Calculated properties

formula & symmetry & experimental value & method & remark & result \\
\hline
zirconium triselenide & P2_1/m & - & r2SCAN+rVV10 & - & hole mass in the heaviest direction 2.77 mₑ; holes' distance to the next band at their edge 0.30 eV; electrons' least distance to the next band, among the states near their edge 0.18 eV; holes' least distance to the next band, among the states near their edge 0.02 eV; mean electron mass within the layers 0.28 mₑ \\
GaSi2P & R3m & - & r2SCAN & - & hole mass in the heaviest direction 0.84 mₑ; holes' distance to the next band at their edge 0.00 eV; electrons' least distance to the next band, among the states near their edge 0.16 eV; holes' least distance to the next band, among the states near their edge 0.00 eV; distance from the electrons' edge to the other spin's 0.00 eV; distance from the holes' edge to the other spin's 0.00 eV \\
Sr2FeRuO4 & I4/mmm & - & r2SCAN & - & hole mass in the heaviest direction 13.396 mₑ; holes' distance to the next band at their edge 0.68 eV \\
tellurobismuthite (dibismuth tritelluride) & - & hole mass 0.2 m_e (300 K) & r2SCAN & - & hole mass in the heaviest direction 0.57 mₑ; holes' distance to the next band at their edge 0.89 eV; electrons' least distance to the next band, among the states near their edge 0.22 eV; holes' least distance to the next band, among the states near their edge 0.78 eV; complexity factor of the electrons in r2SCAN 1.1 \\
double perovskite Cs2AgAsBr6 & - & - & r2SCAN+rVV10 & - & hole mass in the heaviest direction 0.37 mₑ; holes' distance to the next band at their edge 0.87 eV; electrons' least distance to the next band, among the states near their edge 2.30 eV; holes' least distance to the next band, among the states near their edge 0.77 eV \\
defect chalcopyrite mercury indium selenide & - & - & r2SCAN+rVV10 & - & hole mass in the heaviest direction 0.74 mₑ; holes' distance to the next band at their edge 0.00 eV; electrons' least distance to the next band, among the states near their edge 1.79 eV; holes' least distance to the next band, among the states near their edge 0.00 eV; distance from the electrons' edge to the other spin's 0.00 eV; distance from the holes' edge to the other spin's 0.00 eV \\
TlSeH & P2_1/m & - & r2SCAN & - & hole mass in the heaviest direction 0.71 mₑ; holes' distance to the next band at their edge 0.83 eV; electrons' least distance to the next band, among the states near their edge 0.02 eV; holes' least distance to the next band, among the states near their edge 0.73 eV; distance from the electrons' edge to the other spin's 0.00 eV; distance from the holes' edge to the other spin's 0.00 eV \\
Mg2Al2Se5 & P-3m1 & - & a calculation of effective masses (r2SCAN on HSE06's structure, without spin-orbit coupling) & or more & hole mass in the heaviest direction 50 mₑ \\
LiCaN & Pnma & - & r2SCAN & - & hole mass in the heaviest direction 10.05 mₑ; holes' distance to the next band at their edge 0.26 eV; electrons' least distance to the next band, among the states near their edge 0.68 eV; holes' least distance to the next band, among the states near their edge 0.03 eV; mean mass of the heavier carrier 2.77 mₑ \\
SnS & P21/m & SnS (orthorhombic, Pnma): hole mass 0.95 m_e (density-of-states) & r2SCAN & - & hole mass in the heaviest direction 1.39 mₑ; holes' distance to the next band at their edge 0.96 eV; electrons' least distance to the next band, among the states near their edge 0.16 eV; holes' least distance to the next band, among the states near their edge 0.41 eV; hole mass in the lightest direction within the layers in r2SCAN 0.10 mₑ; ratio of the heaviest to the lightest hole mass within the layers in r2SCAN 13.5 \\
AgHg2AsCl2 & I-42d & - & r2SCAN & - & hole mass in the heaviest direction 1.63 mₑ; holes' distance to the next band at their edge 0.56 eV; electrons' least distance to the next band, among the states near their edge 2.62 eV; holes' least distance to the next band, among the states near their edge 0.48 eV; distance from the electrons' edge to the other spin's 0.00 eV; distance from the holes' edge to the other spin's 0.00 eV \\
PbInBr3 & R-3 & - & r2SCAN & - & hole mass in the heaviest direction 1.393 mₑ; holes' distance to the next band at their edge 0.38 eV; mean mass of the heavier carrier 0.99 mₑ; ratio of the heavier carrier's mean mass to the lighter one's 1.05 \\
chromium monoselenide & Cccm & - & r2SCAN+rVV10 & - & hole mass in the heaviest direction 2.60 mₑ; holes' distance to the next band at their edge 0.31 eV; electrons' least distance to the next band, among the states near their edge 0.47 eV; holes' least distance to the next band, among the states near their edge 0.10 eV \\
GaAlSe2 & R3m & - & r2SCAN+rVV10 & - & hole mass in the heaviest direction 2.13 mₑ; holes' distance to the next band at their edge 1.04 eV; electrons' least distance to the next band, among the states near their edge 0.77 eV; holes' least distance to the next band, among the states near their edge 0.96 eV; distance from the electrons' edge to the other spin's 0.00 eV; distance from the holes' edge to the other spin's 0.00 eV \\
cinnabar-type HgSe & P3221 & HgSe (zinc blende, F-43m): hole mass 0.78 m_e & r2SCAN+rVV10 & - & hole mass in the heaviest direction 3.41 mₑ; holes' distance to the next band at their edge 0.16 eV; electrons' least distance to the next band, among the states near their edge 1.92 eV; holes' least distance to the next band, among the states near their edge 0.00 eV; distance from the electrons' edge to the other spin's 0.00 eV; distance from the holes' edge to the other spin's 0.00 eV \\
CaGeN2 & Pna21 & - & r2SCAN & - & hole mass in the heaviest direction 8.36 mₑ; holes' distance to the next band at their edge 0.01 eV; electrons' least distance to the next band, among the states near their edge 0.90 eV; holes' least distance to the next band, among the states near their edge 0.00 eV \\